{"compound": "GaN:Li,Hf (8.33 and 16.7 cat%, respectively), layered hexagonal structure with the layers fixed flat", "system": "zero external stress, random alloy modelled by one Ga36Hf8Li4N48 SQS", "method": "r2SCAN+rVV10", "unit-cell volume per cation site [Å3]": 22.99, "c/a": 1.354}
{"compound": "AlN:Li,Ta (12.5 and 12.5 cat%, respectively), layered hexagonal structure with the layers fixed flat", "system": "zero external stress, random alloy modelled by one Al36Li6Ta6N48 SQS", "method": "r2SCAN+rVV10", "unit-cell volume per cation site [Å3]": 20.55, "c/a": 1.264}
{"compound": "tin-doped Hf0.5Zr0.5O2 in the polar Pca2_1 phase, Sn on 6.25% of cation sites", "system": "lattice-matched to the polar phase's (001) plane under 0% biaxial strain, own minimum-energy orientation, cation disorder from a single Hf15Zr15Sn2O64 SQS", "method": "r2SCAN+rVV10", "unit-cell volume per cation site [Å3]": 33.51, "mean biaxial stress (tension positive) [GPa]": 0.0}
{"compound": "Mg,Ta:Hf0.5Zr0.5O2, orthorhombic Pbcn, 3.12% Mg + 6.25% Ta on cation sites", "system": "zero external stress, random alloy modelled by one Zr15Hf14Ta2MgO64 SQS", "method": "r2SCAN+rVV10", "unit-cell volume per cation site [Å3]": 36.33}
{"compound": "t-phase Hf0.5Zr0.5O2 (P42/nmc) with 6.25% Tm (cation-site basis) and 1.56% compensating O vacancies (O-site basis)", "system": "zero external stress, random alloy modelled by one Hf15Zr15Tm2O63 SQS", "method": "r2SCAN+rVV10", "unit-cell volume per cation site [Å3]": 33.33}
{"compound": "tetragonal (P42/nmc) ZrO2:N,H with anion-site concentrations of 1.56% N and 1.56% H", "system": "no external stress, supercell composition Zr32O62NH", "method": "r2SCAN+rVV10", "unit-cell volume per cation site [Å3]": 33.55}
{"compound": "wurtzite GaN with In on 8.33% of the cation sites", "system": "(0001) film at -3% biaxial strain, one quasi-random Ga44In4N48 cell, lowest unconstrained path found for polarization reversal in 48 formula units", "method": "r2SCAN+rVV10", "cell volume per cation at the saddle point [Å3]": 22.80, "transition-state c/a ratio": 1.750, "computed E_gap (at the transition state) [eV]": 2.1}
{"compound": "Y-substituted polar orthorhombic HfO2 with Y on 6.25% of cation sites and 1.56% of the O sites vacant to compensate it", "system": "film orientation (001), 0% biaxial strain, single quasi-random Hf30Y2O63 supercell, lowest unconstrained path located for switching 32 formula units", "method": "r2SCAN+rVV10", "cell volume per cation at the saddle point [Å3]": 33.58, "computed E_gap (at the transition state) [eV]": 4.2}
{"compound": "polar orthorhombic (Pca21) Hf0.5Zr0.5O2 with Sc on 12.5% of the cation sites and compensating vacancies on 3.12% of the O sites", "system": "clamped to the polar phase's (111) plane at 0% biaxial strain, in its own lowest orientation, one quasi-random Hf14Zr14Sc4O62 cell", "method": "r2SCAN+rVV10", "unit-cell volume per cation site [Å3]": 33.49, "mean biaxial stress (tension positive) [GPa]": 0.6}
{"compound": "Pca2_1 ZrO2:(La,Sc) with 6.25% La and 6.25% Sc on the cation sublattice and 3.12% charge-compensating V_O on the O sublattice", "system": "zero pressure, single Zr28La2Sc2O62 SQS realization, uniform (no nucleation or domain walls) switching via Pbcm with through-plane O displacement past the cations", "method": "r2SCAN+rVV10", "remark": "a more distorted form of the stress-free polar phase is lower", "cell volume per cation at the saddle point [Å3]": 33.86, "computed E_gap (at the transition state) [eV]": 3.7}
{"compound": "zb-ZnO:La with La on 8.33% of cation sites and compensating cation vacancies on 4.17%", "system": "zero external stress, random alloy modelled by one Zn42La4O48 SQS", "method": "r2SCAN+rVV10", "unit-cell volume per cation site [Å3]": 24.13}
{"compound": "polar orthorhombic (Pca21) HfO2 with Ca on 3.12% of the cation sites and W on 3.12% of the cation sites", "system": "no applied stress, Hf30CaWO64 quasirandom supercell (one configuration), homogeneous reversal via polar-spacer layer interchange", "method": "r2SCAN+rVV10", "remark": "another path to the same state is lower", "cell volume per cation at the saddle point [Å3]": 35.35, "computed E_gap (at the transition state) [eV]": 3.3}
{"compound": "wurtzite GaN with Cr on 8.33% of the cation sites", "system": "stress-free, one quasi-random Ga44Cr4N48 cell", "method": "r2SCAN+rVV10", "unit-cell volume per cation site [Å3]": 22.70, "c/a": 1.625, "average internal parameter u": 0.3771, "total spin magnetic moment per cell, from a ferromagnetic starting configuration [μ_B]": 12}
{"compound": "wurtzite Zn0.67Mg0.33O doped with Ge (4.17% of cation sites), charge-compensated by cation vacancies (4.17% of cation sites)", "system": "zero stress, one Zn28Mg16Ge2O48 SQS supercell, best unconstrained minimum-energy path found for switching 48 f.u.", "method": "r2SCAN+rVV10", "cell volume per cation at the saddle point [Å3]": 22.51, "transition-state c/a ratio": 1.365, "computed E_gap (at the transition state) [eV]": 1.8}
{"compound": "w-GaN:Lu with Lu at 33.3% of cation sites", "system": "film orientation (0001), -2% biaxial strain, single quasi-random Ga32Lu16N48 supercell, lowest unconstrained path located for switching 48 formula units", "method": "r2SCAN+rVV10", "cell volume per cation at the saddle point [Å3]": 25.75, "transition-state c/a ratio": 1.669, "computed E_gap (at the transition state) [eV]": 2.2}
{"compound": "rock salt Al0.67Sc0.33N with C on 4.17% of the anion sites and O on 4.17% of the anion sites", "system": "zero external stress, random alloy modelled by one Al32Sc16C2N44O2 SQS", "method": "r2SCAN+rVV10", "unit-cell volume per cation site [Å3]": 18.82}